{"formula": "amorphous 4:1:1 indium-gallium-zinc oxide", "case": "In atom (bonded to 4 O at 2.00 to 2.10 Å), defect-free, quenched sample 7", "xc": "HSE06 on r2SCAN geometries", "remark": "such values missed their lab check, which had only other elements; a learned potential made the glass", "quadrupole coupling C_Q of ¹¹⁵In [MHz]": 212}
{"formula": "MgO", "sg": "Fm-3m", "case": "Al on Mg's site next to N on O's site, in its lowest form at each charge", "xc": "r2SCAN", "remark": "not checked against measurements", "relaxation volume (charge 0) [Å³]": -0.9, "slope of the formation energy with tensile biaxial strain in the (001) plane (charge 0, minimum over orientations) [meV/%]": 7, "slope of the formation energy with tensile biaxial strain in the (001) plane (charge 0, maximum over orientations) [meV/%]": 17, "slope of the formation energy with tensile strain under uniaxial stress along [110] (charge 0, minimum over orientations) [meV/%]": 3, "slope of the formation energy with tensile strain under uniaxial stress along [110] (charge 0, maximum over orientations) [meV/%]": 8}
{"formula": "polar Pca2₁ HfO2 containing In on 6.25% of cation sites together with compensating O-site vacancies on 1.56% of O sites", "case": "(001) film at +2% biaxial strain, one quasi-random Hf30In2O63 cell, uniform polarization reversal through the tetragonal structure", "xc": "r2SCAN+rVV10", "remark": "the tetragonal structure is no minimum here, so the path may pass by others", "volume per cation site (at the transition state) [Å³]": 34.39, "computed band gap (at the transition state) [eV]": 4.2}
{"formula": "F-covered Si0.5Ge0.5(100) surface (2×1, 1 F on each dimer atom)", "case": "etch step (*Ge)(*Si)(*SiF)GeF + H(g) → (*Ge)(*Si)GeHF + *SiF• (H• breaking the Ge-Si dimer bond, from the Ge side), at a site with one Ge that starts bonded to F at 1.75, Si at 2.40, Si at 2.47 and Ge at 2.44 Å, whose 2.47 Å bond breaks, 1.22 nm² cell", "xc": "rev-vdW-DF2//r2SCAN+rVV10", "remark": "not checked against measurements; one random arrangement of the alloy", "reaction energy (from the separated reactants to the product, at the best site found) [eV]": -1.50}
{"formula": "gallium nitride", "case": "Li_Ga-Sc_Ga associate, charge -2, Cs symmetry, local vibrational mode: the 5th highest of 9, mostly of atoms other than the defect's Li, in a phonon gap", "xc": "r2SCAN", "remark": "its lab check passed, but had no case like this", "harmonic wavenumber [cm-1]": 503, "harmonic wavenumber (⁶Li in place of ⁷Li at the defect's Li) [cm-1]": 503, "harmonic wavenumber (¹⁵N in place of ¹⁴N at an N 2.03 Å from the defect's Li) [cm-1]": 497}
{"formula": "gas-phase abstraction Rh(MeCp)(chd) + Cl → Rh(cyclo[CH2CHCHCHCHCH])(MeCp) + HCl", "case": "chd: 1,3-cyclohexadiene", "xc": "transition-state theory with Eckart tunneling on PBE0-D3(BJ)//ωB97X-D3(BJ)", "remark": "not checked against measurements; in ωB97M-V at 300 °C it's limited by collisions, so only an upper bound; overstated, as the saddle lies below the reactants", "log10 of the rate constant in cm³ molecule⁻¹ s⁻¹ (100 °C, high-pressure limit)": -9.4, "log10 of the rate constant in cm³ molecule⁻¹ s⁻¹ (200 °C, high-pressure limit)": -9.4, "log10 of the rate constant in cm³ molecule⁻¹ s⁻¹ (300 °C, high-pressure limit)": -9.3, "log10 of the rate constant in cm³ molecule⁻¹ s⁻¹ (400 °C, high-pressure limit)": -9.3}
{"formula": "Si(100)-(2×1):H,OH with one of each on every dimer and all OH along the same edge of the row", "case": "C atom (in a molecule with no bond to the surface; bonded to 3 H and N; one of 2 alike) of intact adsorbed HNMe2, coverage 0.85 per nm²", "xc": "r2SCAN ΔSCF on r2SCAN+rVV10 geometries", "remark": "not checked against measurements; the surface is metastable, as it has a lower form", "core-level C 1s binding-energy shift (relative to C bonded to 3 H and N in gaseous HNMe2) [eV]": -0.97, "initial-state part of the C 1s shift (relative to C bonded to 3 H and N in gaseous HNMe2) [eV]": 0.53, "final-state (screening) part of the C 1s shift (relative to C bonded to 3 H and N in gaseous HNMe2) [eV]": -1.50}
{"formula": "(CH3)3CNH2 adsorbed on Ir(111) already carrying 2.9 PF3 adsorbates per square nanometre", "case": "1.03 nm² cell", "xc": "RPBE//rev-vdW-DF2", "remark": "the same calculation in rev-vdW-DF2 missed its lab check on clean surfaces", "adsorption energy (negative if bound) [eV]": -0.33, "change in adsorption energy from the clean surface (positive if weaker) [eV]": 0.10}
{"formula": "cubic InAl3P4", "sg": "P-43m, No. 215", "case": "B_P defect, an ordered alloy", "xc": "r2SCAN with HSE06 band edges", "remark": "such peaks were too low in GaN", "emission peak if radiative (hole capture at charge -2) [eV]": 0.99}
{"formula": "α-cristobalite SiO2(101) with 4.9 single silanols per nm²", "case": "band of the bend of OH bonded to Si (one mode per cell) at the reacting site after the step O-Hf(C5H5)(NMe2)(OH)* + H2O → O-Hf(C5H5)(OH)2* + HNMe2 (earlier: HfCp(NMe2)3 binds at O-H and loses NMe2 as HNMe2, then H2O replaces the grafted group's NMe2 with OH, releasing HNMe2), 1.6 nm² cell", "xc": "PBEsol", "remark": "not checked against measurements; the product may have lower forms", "infrared intensity (per cell, field normal to the surface) [km/mol]": 34}
{"formula": "4H-silicon carbide", "case": "Ir_i defect, 4H polytype, charge +3, atom: C with 4 Si at 1.92 to 2.02 Å and 1 Ir at 2.21 Å, 2.2 Å from the defect", "xc": "PBEsol ΔSCF on r2SCAN geometries", "remark": "such values missed their lab check", "core-level C 1s binding-energy shift (relative to the same site in the perfect crystal) [eV]": 2.13, "core-level C 1s binding-energy shift (relative to the mean over C's sites in the perfect crystal) [eV]": 2.15}
{"formula": "monoclinic HfO2", "sg": "P21/c", "case": "S on O's site next to Ti on Hf's site, charge -1, spin 1/2, on the O site with 3 Hf at a mean 2.08 Å, about C1 symmetry, nucleus: Ti with 5 O at 1.91 to 2.20 Å and 1 S at 2.31 Å, part of the defect and with the most spin", "xc": "PBEsol on HSE06 geometries", "remark": "not checked against measurements", "quadrupole coupling eQVzz/h of ⁴⁷Ti [MHz]": 41.6}
{"formula": "pristine (100) face of TiN", "case": "ordered monolayer of the alcohol C18H38O (R-OH → RO* + ½ H2, R = octadecyl), 4.48 molecules per nm², 2 per cell", "xc": "BEEF-vdW on rev-vdW-DF2 geometries", "remark": "this kind of calculation missed its lab check; such changes were mostly too negative", "change in work function on coating [eV]": 0.21}
{"formula": "amorphous gallium zinc oxide with an atomic Ga:Zn ratio of 1:5", "case": "Zn atom (with a share of the trapped electrons; neighbours O at 1.96 and 1.98 Å; nearest metal Zn at 2.35 Å; 3.87 Å from the defect) at interstitial H (charge -1; as a hydroxyl; nearest metals Zn at 2.4 Å, Zn at 2.5 Å, Zn at 2.6 Å, Zn at 2.6 Å and Zn at 2.8 Å)", "xc": "LAK ΔSCF on r2SCAN geometries", "remark": "not checked against measurements; a learned potential made the glass; it may ionize in a larger cell; metals trap two of the electrons, and in HSE06 such forms are almost never as stable as charge +1; includes a lasting rearrangement of the glass; without the cell's charged background, about 0.2 eV higher per unit of positive charge", "core-level Zn 2p binding-energy shift (relative to its element's mean in the defect-free film) [eV]": 0.08}
{"formula": "extra O atom at an interstitial site near the amorphous Al2O3/amorphous InGaZnO4 interface", "case": "1.5 Å into the amorphous InGaZnO4 from interface 2, bonded to 1 Al + 1 O at charge 0, bonded to 1 Al + 2 In at charge -2", "xc": "r2SCAN", "remark": "one site in one model; the glass itself may hold the carrier; includes a wider rearrangement of the stack; not converged with the cell's size; the same calculation in HSE06 missed its lab check", "transition level above valence band of amorphous InGaZnO4 (0/-2) [eV]": 0.54}
{"formula": "amorphous 10:1:1 indium-gallium-zinc oxide", "case": "In atom (bonded to 5 O; to 6 O without the defect; 2.80 Å from the defect) at interstitial H (charge +1; as a hydroxyl; nearest metals Zn at 2.5 Å, In at 2.8 Å, In at 2.9 Å, In at 2.9 Å and In at 3.0 Å)", "xc": "LAK on r2SCAN geometries", "remark": "such values missed their lab check, which had only other elements; a learned potential made the glass", "quadrupole coupling C_Q of ¹¹⁵In [MHz]": 257}